Compound & Symmetry & Case & Functional & Remark & Result & experimental value \\
\hline
cubic Cs₂SrHgCl₆ & Fm3̄m, no. 225 & - & DFT-LDA & - & hole conductivity effective mass (directional harmonic mean) 0.786 m0 & - \\
trigonal InGa₂N₂As & P3m1, no. 156 & under biaxial strain of +1.2% in the (101̄0) plane & r2SCAN meta-GGA & - & mean atomic volume 16.5 Å^3/atom & - \\
orthorhombic YZn₃Co₂ & Cmmm, no. 65 & - & PBEsol+DMFT & - & largest screened d-shell local moment in the paramagnetic phase 0.562 Bohr magnetons; largest instantaneous d-shell magnetic moment 1.467 Bohr magnetons; quasiparticle mass renormalization 1.896 & - \\
orthorhombic IrB₂ & Pmmn, no. 59 & - & HSE06 hybrid DFT & doubtful: it includes the strain energy of another functional's geometry & formation energy -0.15 eV/atom & - \\
Pt8Pd2ZnHg & I4/mmm & - & DFT (PBEsol) & - & DOS within ~0.4 eV of EF 1.146 states/eV per atom; GH 58.89 GPa; VRH Young's modulus 163.2 GPa; second-order elastic constant C11 283.4 GPa; second-order elastic constant C12 224.8 GPa; second-order elastic constant C13 205.7 GPa & - \\
rhombohedral AgSn₂Sb & R3m, no. 160 & - & HSE06 hybrid DFT & - & DOS within ~0.2 eV of EF 0.447 states/eV per atom; Fermi velocity averaged over the Fermi surface 8.553 10⁵ m/s & - \\
rhombohedral GaAuBi₂ & R3m, no. 160 & at 1.5 gigapascals & r2SCAN meta-GGA & - & lowest optical-branch frequency at the BZ center (negative for an imaginary mode) 22.79 cm-1 & - \\
PtN2O2 & R-3m & +3% biaxial strain in the (0001) plane & rev-vdW-DF2 & - & strain energy Es 16.74 meV/atom; average in-plane stress (tensile positive) 6.538 GPa & - \\
cubic BaSrPdAg & F4̄3m, no. 216 & - & DFT-LDA & - & DOS within ~0.2 eV of EF 0.532 states/eV per atom; Fermi velocity averaged over the Fermi surface 5.582 10⁵ m/s & - \\
tetragonal Sr₃BN₃ & P4/mmm, no. 123 & - & r²SCAN+SOC & - & formation energy -1.11 eV/atom & - \\
4H-SiC & P63mc & - & non-SCC DFTB (tight binding) & - & lowest optical-branch frequency at the BZ center (negative for an imaginary mode) 202.7 cm-1 & - \\
cubic TiPdPb & F4̄3m, no. 216 & - & r2SCAN meta-GGA & - & formation energy -0.39 eV/atom & - \\
orthorhombic WRuRhPt & Pmmm, no. 47 & - & r²SCAN-L & - & formation energy -0.15 eV/atom & - \\
Zn2Cd4SeTe5 & P3m1 & +1.5% biaxial strain in the (0001) plane & HSE06 hybrid DFT & - & calculated Eg (direct) 1.373 eV; strain energy Es 3.546 meV/atom; average in-plane stress (tensile positive) 1.160 GPa & - \\
monoclinic ZrTiO₄Br₄ & C2, no. 5 & - & MACE-MPA-0+D3(BJ) (machine-learned potential) & - & GH 11.01 GPa; VRH Young's modulus 28.77 GPa; Hill-averaged Poisson ratio 0.307 & - \\
orthorhombic MgCd₂S₂Se & Imm2, no. 44 & - & r2SCAN meta-GGA & - & mean atomic volume 25.6 Å^3/atom & - \\
monoclinic Ba₂HgS₂Br₂ & C2/m, no. 12 & - & HSE06 hybrid DFT & - & formation energy -1.81 eV/atom & - \\
tetragonal Cu₂AlBS₄ & I4̄, no. 82 & under biaxial strain of -0.8% in the (001) plane & HISS & - & mean atomic volume 16.1 Å^3/atom & - \\
CrB-type ScSi & - & at 2.5 gigapascals & DFT (PBEsol) & - & calculated band gap 0.00 eV & ScSi (Cmcm) at ambient pressure: band gap = 0 eV (metallic, no gap) \\
monoclinic Y₂Se₃ & C2/m, no. 12 & under biaxial strain of +3% in the (001) plane, other dimensions fixed & SCAN0 & - & calculated Eg (direct) 3.539 eV & - \\
monoclinic Li₂HgSiSSe₃ & Cm, no. 8 & - & r2SCAN meta-GGA & - & lowest optical-branch frequency at the BZ center (negative for an imaginary mode) 40.91 cm-1 & - \\
monoclinic InGa₃P₂Sb₂ & Pm, no. 6 & - & r2SCAN meta-GGA & - & shortest bond length from P to its first coordination sphere 2.389 angstrom; longest P–neighbour distance in the first coordination sphere 2.522 angstrom & - \\
rhombohedral InBSb₂ & R3m, no. 160 & - & SevenNet-l3i5 (machine-learned potential) & - & mean atomic volume 24.4 Å^3/atom & - \\
rhombohedral Mo₂Ru₄RhAl & R3̄m, no. 166 & - & DFT (PBEsol) & - & bulk elastic modulus 275 GPa & - \\
monoclinic Li₂LaRhO₄ & P2/m, no. 10 & - & DFT (PBEsol) & - & theoretical density 5.819 g/cm3; ⟨dNN⟩ 2.060 angstrom; unit-cell parameter a 5.234 angstrom; unit-cell parameter b 3.352 angstrom; unit-cell parameter c 5.387 angstrom; β (conventional cell) 105.1 ° & - \\
monoclinic Ag₃Al₂GaSe₆ & C2, no. 5 & - & rSCAN & doubtful: it includes the strain energy of another functional's geometry & formation energy -0.64 eV/atom & - \\
rhombohedral Be₂Zn₃Se₄Te & R3m, no. 160 & - & PET-MAD-S 1.6 (machine-learned potential) & - & second-order elastic constant C44 31.33 GPa; Hill-averaged Poisson ratio 0.261; longitudinal acoustic velocity (polycrystalline average) 4.615 km/s; polycrystalline transverse sound velocity 2.626 km/s; elastic-constant Debye temperature TD 311.9 K & - \\
monoclinic Ba₄Zn₅Bi & C2/m, no. 12 & - & r2SCAN meta-GGA & - & bulk elastic modulus 27 GPa & - \\
cubic Na₂RuBr₆ & Fm3̄m, no. 225 & - & DFT-LDA & - & DOS within ~0.2 eV of EF 0.556 states/eV per atom; spin polarization near EF -87.22 %; max. atomic spin moment ms 1.293 Bohr magnetons & - \\
monoclinic MgHg₂Zn₃S₆ & Cm, no. 8 & - & r2SCAN meta-GGA & - & hole conductivity effective mass (directional harmonic mean) 0.456 m0 & - \\
hexagonal Ta₄Nb₃ & P6/mmm, no. 191 & under biaxial strain of -1.2% in the (0001) plane & r2SCAN meta-GGA & doubtful & strain energy Es 4.757 meV/atom & - \\
rhombohedral LuCdPO & R3̄m, no. 166 & - & r2SCAN meta-GGA & doubtful & direction-averaged optical dielectric constant 7.883; long-wavelength index of refraction (isotropic average) 2.808 & - \\